First-principles data

crystal  space group  method  calculated lowest direct energy gap at the G0W0 level including spin–orbit interaction [eV]  calculated ΔEg (direct minus fundamental, SOC-corrected G0W0) [eV]
coesite (silicon(IV) oxide)  -  G0W0@r2SCAN  9.75  0.21
chalcopyrite BeGeAs2  -  G0W0@r2SCAN (with r2SCAN's spin-orbit coupling added)  1.80  0.37
Ba3TiO5  R3c  G0W0@r2SCAN (with r2SCAN's spin-orbit coupling added)  4.98  0.00
gallium monophosphide  -  G0W0@r2SCAN (with r2SCAN's spin-orbit coupling added)  2.86  0.47